First-principles data

According to DD-PBE0 on HSE06 geometries, the (Pt$_\text{Si}$–Li$_\text{i}$) defect complex in Si (charge -1, spin 1, about Cs symmetry) (remark: the ground state is unsure; sensitive to the k-mesh) has a net spin on all the Li atoms of 0.04 electrons, a net spin on all the Pt atoms of 0.44 electrons and a net spin on all the Si atoms of 1.52 electrons.